Simulation summary

Task: estimate the r²SCAN result for Ba3SrRh2O9 (P-3m1).
Answer: field gradient Vzz (Sr) -4.08 ×10²¹ V/m², field gradient's asymmetry (Sr) 0.00, quadrupole coupling size (Sr) 30.1 MHz, highest NQR line (Sr) 5.02 MHz, field gradient Vzz (Rh) -2.67 ×10²¹ V/m² and field gradient's asymmetry (Rh) 0.00

Task: estimate the r2SCAN+U+rVV10 result for K2MnInCl6 (P-1, no. 2).
Answer: field gradient Vzz (Mn) -2.40 ×10²¹ V/m², field gradient's asymmetry (Mn) 1, quadrupole coupling size (Mn) 19.2 MHz and highest NQR line (Mn) 5.07 MHz

Task: estimate the r²SCAN result for Sr2Rh3Si (R-3m, no. 166).
Answer: field gradient Vzz (Sr) 3.54 ×10²¹ V/m², field gradient's asymmetry (Sr) 0.00, quadrupole coupling size (Sr) 26.1 MHz, highest NQR line (Sr) 4.35 MHz, field gradient Vzz (Rh) -8.72 ×10²¹ V/m² and field gradient's asymmetry (Rh) 0.50

Task: estimate the r²SCAN result for RbY(SO4)2 (P2/c, no. 13).
Answer: field gradient Vzz (Rb) 2.84 ×10²¹ V/m², field gradient's asymmetry (Rb) 0.75, quadrupole coupling size (Rb) 9.17 MHz, highest NQR line (Rb) 5.00 MHz, field gradient Vzz (Y) -3.14 ×10²¹ V/m² and field gradient's asymmetry (Y) 0.87

Task: estimate the r²SCAN result for TiTa2Ir (P4_2/mmc, no. 131).
Answer: field gradient Vzz (Ti) 3.56 ×10²¹ V/m², field gradient's asymmetry (Ti) 0.00, quadrupole coupling size (Ti) 21.2 MHz, highest NQR line (Ti) 4.55 MHz, field gradient Vzz (Ta) 19.6 ×10²¹ V/m² and field gradient's asymmetry (Ta) 0.25

Task: estimate the r2SCAN+U result for Ca2FeVO6 (P21/c).
Answer: field gradient Vzz (Ca) -1.97 ×10²¹ V/m², field gradient's asymmetry (Ca) 0.52, quadrupole coupling size (Ca) 1.94 MHz, highest NQR line (Ca) 0.404 MHz, field gradient Vzz (Fe) -0.72 ×10²¹ V/m² and field gradient's asymmetry (Fe) 0.37

Q: What does r²SCAN give for Cd2Ge3O8 (C2/m, no. 12)?
A: The field gradient Vzz (Cd) is -6.01 ×10²¹ V/m² and the field gradient's asymmetry (Cd) is 0.32.

Q: What does r²SCAN give for Sm2SiO4Se (Pbcm, no. 57)?
A: The field gradient Vzz (Si) is 2.23 ×10²¹ V/m², the field gradient's asymmetry (Si) is 0.13, the field gradient Vzz (Se) is 3.67 ×10²¹ V/m² and the field gradient's asymmetry (Se) is 0.59.